Simulation summary

C1 Si1 [#216], Al interstitial at the C-core Lomer dislocation, Burgers vector 1/2⟨110⟩, line along ⟨110⟩, glide plane (001), core structure: 5/7 ring, one defect per 12.3 Å of line by r2SCAN (remark: the crystal between the cell's cores is strongly sheared) => shortest bond length of Al at the dislocation core in the +3 charge state 2.11 Å, Löwdin charge on Al at the dislocation core in charge state +3 1.06 e, separation between the most favourable binding site and the centre of the dislocation core in charge state +3 0.8 Å, percentage excess in Voronoi volume, in the pristine core, at its preferred site in charge state +3 1.1 %
interstitial Al in amorphous GeS₂, for q = +3, averaged over cells with only the lowest-energy site of each counted by r2SCAN (remark: this method missed its lab check; a learned potential made the glass; charge or spin leaves the guest in some cells; the guest binds to a flaw of the glass in some cells) => nearest-neighbour distance from Al 2.20 Å